DFT results

formula	symmetry	system	method	surface energy [J m⁻²]
trigonal Cd2SSe	P3m1, trigonal	(11-20) face, 8.6 Å film	PET-OMAD-S (machine-learned potential)	0.3